Calculated properties

orthorhombic Cu3AsS4, +1% biaxial strain in the (100) plane, other dimensions held by DFT-r2SCAN => mean NN distance 2.269 Å, shortest center-to-vertex distance in the S coordination polyhedron 2.249 Å, distance from S to its farthest first-shell neighbor 2.317 Å
K2CuBr (Cmcm) by SG4 => lowest zone-center optical phonon frequency (negative if imaginary) 28.62 cm^-1